Computed values

formula; space group; case; theory; remark; result
ErNiB4; Pbam; (010) surface, ending in 2 B over Er; DFT (r2SCAN); -; surface energy σ 2.9 J/m2
(111) antifluorite beryllium carbide surface; -; top layer Be, then C; DFT (r2SCAN); -; surface energy σ 1.5 J/m2
C3H4BN2Cl3; P-1; -; r²SCAN+rVV10 with HSE06 band edges; -; "p-type doping limit above the VBM 0.97 eV; depth of the n-type pinning level below E_C 1.99 eV"
LaSbS2Br2; P2_1/c, #14; V_S, reduced coordinates (0.16, 0.07, 0.81), position 4e; r²SCAN+rVV10 with HSE06 band edges; further charges may be stable; "zero-phonon transition energy for electron capture by the q = +1 defect 1.62 eV; Franck-Condon shift d_FC for capture of an electron by a center of charge +1 0.75 eV; mean energy of the phonons coupled to electron capture by a center of charge +1 13 meV; lower bound to the Huang-Rhys S factor for electron capture at a centre in charge state +1 58.5; classical barrier for nonradiative electron capture in the +1 charge state 0.26 eV; E_em (radiative e⁻ capture, initial charge +1) 0.87 eV"
Cu2MgY; P6_3/mmc, #194; -; DFT (r2SCAN); -; "d_NN(Cu–Cu) 2.68 Å; closest Mg–Cu contact distance 2.72 Å; closest Y–Cu contact distance 2.84 Å"
zinc-blende boron nitride; -; C_N–V_B complex; PBE0; "C_N–v_B(+1) can rearrange into a lower defect; C_N–v_B can rearrange into a lower defect"; pairing energy for C_N^{1+} + V_B^{0} ⇌ (C_N-V_B)^{1+} (isolated defects minus complex) 1.99 eV
(010) CuBiO2 surface; P2_1/m, #11; top layer CuBiO2, then CuBiO2; r²SCAN+rVV10; -; "outward displacement of the outermost Bi atoms relative to the slab centre -0.13 Å; outward displacement of the outermost Cu atoms relative to the slab centre -0.19 Å"
ScAg2; I4/mmm; neutral Ag vacancy, Ag-rich; DFT (r2SCAN); -; "ΔE_f without atomic relaxation 1.47 eV; change in total magnetic moment 0.0 Bohr magnetons"
wurtzite GaN; P63mc; In on Ga's site next to In on Ga's site; hybrid DFT (HSE06); -; pairing energy for In_Ga^{0} + In_Ga^{0} ⇌ (In_Ga-In_Ga)^{0} (isolated defects minus complex) -0.06 eV
ordered Mg0.5Cd0.5Se; P-4m2, #115; Eu_Cd; r²SCAN+rVV10 with HSE06 band edges; -; "transition level ε(1+/0) measured from the VBM 0.80 eV; transition level ε(1+/0) measured down from the CBM 1.69 eV"
C6H10Cu2N20; P21/c; (010) surface, ending in H over NH2; r²SCAN+rVV10; -; local magnetic moment of the topmost Cu atoms 0.55 Bohr magnetons
Ga2Na8O7; P2_1/c, #14; F_O, Wyckoff position 4e (0.04, 0.65, 0.61), at the chemical potential limit most favorable to the defect; r²SCAN with HSE06 band edges; further charges may be stable; "defect formation energy at the valence band maximum (q = +1) -2.03 eV; defect formation energy at the valence band maximum (q = -1) 4.90 eV"
(001) Bi2Pd2Ba surface; P2_1/m, #11; top layer Pd, then 2 Bi and, on the other side, top layer Ba, then Bi; r²SCAN+rVV10; -; "average surface energy 0.96 J/m2; mean tensile surface stress averaged over in-plane directions 0.1 N/m"
Mg5Pt4Au; P4/mmm; (001) surface, ending in Mg over Pt, Mg, Pt, Mg, Pt, Mg and Pt; DFT (r2SCAN); -; workfunction 3.5 eV
Bi1.75Fe0.25S3; P1, #1; random substitutional alloy; r²SCAN+rVV10; The cell didn't keep the structure that is given, since its atoms moved up to 1.2 Å from their sites, so its values are those of a distorted form; "average sphere-integrated spin moment magnitude per Fe atom 3.72 Bohr magnetons; average sphere-integrated spin moment magnitude per S atom 0.06 Bohr magnetons"
Ca2SrO3; P-3m1, #164; V_O, on the 1b lattice site at 0, 0, 0.5; r²SCAN with HSE06 band edges; further charges may be stable; photoluminescence linewidth at 300 K for recombination of a conduction-band electron with the defect in charge state +2 0.56 eV